Compound & Case & Theory & Remark & Highest optical phonon frequency at Γ [1/cm] \\
\hline
Cu3Au-type PdCu$_3$ & (111)-plane biaxial strain: -1% & PBEsol & without LO-TO splitting & 260 \\